Simulation summary

When largely disordered AlLu on HfO2, interfacial oxygen 4.5 nm⁻² is calculated with r²SCAN (remark: a learned potential made the glass; this method failed its lab check), the WF_eff is 3.355 eV.
When W3Al on ZrO2 is calculated with r²SCAN (remark: a learned potential made the glass; this method failed a lab check: effective work function on HfO₂), the WF_eff is 3.969 eV.
When Cd3Ta on ZrO2 is calculated with r²SCAN (remark: a learned potential made the glass; this method failed a lab check: effective work function on HfO₂), the WF_eff is 3.868 eV.
We ran r²SCAN on MoZn on HfO2 (remark: a learned potential made the glass; this method failed a lab check: effective work function on HfO₂) and found that its WF_eff is 3.866 eV.
We ran r²SCAN on RuY on Al2O3 (remark: a learned potential made the glass; this method failed a lab check: effective work function on HfO₂) and found that its WF_eff is 3.297 eV.
We ran r²SCAN on largely disordered LuRh on HfO2, interfacial oxygen 4.5 nm⁻² (remark: a learned potential made the glass; this method failed its lab check) and found that its WF_eff is 3.795 eV.
When CdW on ZrO2 is calculated with r²SCAN (remark: a learned potential made the glass; this method failed a lab check: effective work function on HfO₂), the WF_eff is 3.958 eV.
We ran r²SCAN on Al3Cr on SiO2 (remark: a learned potential made the glass) and found that its WF_eff is 3.912 eV, its work function Φ of the detached electrode is 4.203 eV and its unrelaxed W_ad is 0.614 J/m2.
We ran r²SCAN on Os3Nb on HfO2 (remark: a learned potential made the glass; this method failed a lab check: effective work function on HfO₂) and found that its WF_eff is 4.222 eV.
We ran r²SCAN on crystalline RuW on ZrO2, interfacial oxygen 7 nm⁻² (remark: a learned potential made the glass; this method failed its lab check) and found that its WF_eff is 4.713 eV.
When crystalline TaW on HfO2, interfacial oxygen 2 nm⁻² is calculated with r²SCAN (remark: a learned potential made the glass; this method failed its lab check), the WF_eff is 3.939 eV.
We ran r²SCAN on Ti3La on amorphous SiO2 (remark: a learned potential made the glass) and found that its WF_eff is 3.176 eV, its work function Φ of the detached electrode is 2.615 eV and its unrelaxed W_ad is 2.339 J/m2.
When largely disordered AuCd on amorphous HfO2 with 2 O/nm² between them is calculated with r²SCAN (remark: a learned potential made the glass; this method failed its lab check), the WF_eff is 4.798 eV.
We ran r²SCAN on IrPt on HfO2 (remark: a learned potential made the glass; this method failed a lab check: effective work function on HfO₂) and found that its WF_eff is 5.086 eV.
We ran r²SCAN on crystalline RuTa on HfSiO4, interfacial oxygen 7 nm⁻² (remark: a learned potential made the glass; this method failed its lab check) and found that its WF_eff is 4.609 eV.
When crystalline Zr3W on Al2O3 is calculated with r²SCAN (remark: a learned potential made the glass; this method failed its lab check), the WF_eff is 3.799 eV.
When Co3Ni on amorphous HfSiO4 is calculated with r²SCAN (remark: a learned potential made the glass; this method failed a lab check: effective work function on HfO₂), the WF_eff is 4.562 eV.
When crystalline Nb3YN4 on HfSiO4, interfacial oxygen 2 nm⁻² is calculated with r²SCAN (remark: a learned potential made the glass; this method failed its lab check), the WF_eff is 4.497 eV.
When Ag3Co on amorphous HfO2 is calculated with r²SCAN (remark: a learned potential made the glass; this method failed a lab check: effective work function on HfO₂), the WF_eff is 4.093 eV.
When crystalline Pd3Mo on Al2O3, interfacial oxygen 7 nm⁻² is calculated with r²SCAN (remark: a learned potential made the glass; this method failed its lab check), the WF_eff is 5.841 eV.
We ran r²SCAN on largely disordered RuZr on amorphous HfSiO4 with 2 O/nm² between them (remark: a learned potential made the glass; this method failed its lab check) and found that its WF_eff is 4.145 eV.
We ran r²SCAN on crystalline Zr3HfN4 on Al2O3, interfacial oxygen 2 nm⁻² (remark: a learned potential made the glass; this method failed its lab check) and found that its WF_eff is 3.647 eV.
When crystalline Nb3W on HfO2, interfacial oxygen 7 nm⁻² is calculated with r²SCAN (remark: a learned potential made the glass; this method failed its lab check), the WF_eff is 4.186 eV.
We ran r²SCAN on largely disordered Ti3Cd on ZrO2, interfacial oxygen 7 nm⁻² (remark: a learned potential made the glass; this method failed its lab check) and found that its WF_eff is 3.459 eV.
When largely disordered Cd3Mo on HfO2, interfacial oxygen 4.5 nm⁻² is calculated with r²SCAN (remark: a learned potential made the glass; this method failed its lab check), the WF_eff is 4.833 eV.
We ran r²SCAN on W3Si on ZrO2 (remark: a learned potential made the glass; this method failed a lab check: effective work function on HfO₂) and found that its WF_eff is 4.122 eV.
We ran r²SCAN on largely disordered Lu3Nb on amorphous HfO2 with 7 O/nm² between them (remark: a learned potential made the glass; this method failed its lab check) and found that its WF_eff is 3.364 eV.
When Ti3Ir on HfO2 is calculated with r²SCAN (remark: a learned potential made the glass; this method failed a lab check: effective work function on HfO₂), the WF_eff is 3.544 eV.
We ran r²SCAN on Zr3Pt on ZrO2 (remark: a learned potential made the glass; this method failed a lab check: effective work function on HfO₂) and found that its WF_eff is 3.664 eV.
When crystalline Hf on amorphous HfO2 with 7 O/nm² between them is calculated with r²SCAN (remark: a learned potential made the glass; this method failed its lab check), the WF_eff is 3.540 eV.
When Re3Ti on ZrO2 is calculated with r²SCAN (remark: a learned potential made the glass; this method failed a lab check: effective work function on HfO₂), the WF_eff is 4.030 eV.
We ran r²SCAN on crystalline Ta3AlN4 on ZrO2, interfacial oxygen 7 nm⁻² (remark: a learned potential made the glass; this method failed its lab check) and found that its WF_eff is 4.176 eV.